Calculated properties

a 2-atom Au cluster on bare rutile TiO2(110), unreacted with the surface | rev-vdW-DF2 (remark: the same calculation in r2SCAN+rVV10 missed its lab check; depends on the slab's thickness) | heaped or upright minus flat-lying energy difference: 0.61 eV
Ru6 cluster adsorbed on monolayer MoTe2, adsorbed without reacting with the surface | HSE06+D3(BJ)//r²SCAN+rVV10 (remark: the same calculation in r2SCAN+rVV10 missed its lab check; rests on an intact structure that is metastable against reacting with the surface; the program warned about an electronic state; its magnetic state differs between methods; the flat form isn't level) | heaped or upright minus flat-lying energy difference: -0.81 eV
a 5-atom Co cluster on β-Si3N4(10-10) with 4.5 NH2 and 4.5 NH per nm², unreacted with the surface | r²SCAN+rVV10 (remark: this method missed its lab check; may include a change of the surface itself; rests on an intact structure that is metastable against reacting with the surface; the program warned about an electronic state; the flat form isn't level) | heaped or upright minus flat-lying energy difference: -1.29 eV
Ta2 cluster adsorbed on monolayer MoSe2, adsorbed without reacting with the surface | DFT-PBEsol (remark: the same calculation in r2SCAN+rVV10 missed its lab check; rests on an intact structure that is metastable against reacting with the surface; the flat form isn't level) | heaped or upright minus flat-lying energy difference: 1.32 eV
RuO2(110)-supported Mn_5 cluster (bare support), adsorbed without reacting with the surface | DFT-PBEsol (remark: the same calculation in r2SCAN+rVV10 missed its lab check; rests on an intact structure that is metastable against reacting with the surface; the slab's magnetism may be an artefact) | heaped or upright minus flat-lying energy difference: 0.64 eV
Re_2 on hydroxylated α-Al2O3(0001) (15.3 bridging OH nm⁻²), adsorbed without reacting with the surface | r²SCAN+rVV10 (remark: this method missed its lab check; may include a change of the surface itself; the flat form isn't level) | heaped or upright minus flat-lying energy difference: -0.17 eV
Nb_4 on Si(111):CH3, one CH3 per outermost Si atom, adsorbed without reacting with the surface | rev-vdW-DF2 (remark: the same calculation in r2SCAN+rVV10 missed its lab check; may include a change of the surface itself; rests on an intact structure that is metastable against reacting with the surface) | heaped or upright minus flat-lying energy difference: -0.49 eV
6-atom Mg cluster on the Pt(111) surface, adsorbed without reacting with the surface | DFT-PBEsol (remark: the same calculation in r2SCAN+rVV10 missed its lab check; a larger cell may hold a lower, longer shape) | heaped or upright minus flat-lying energy difference: 1.52 eV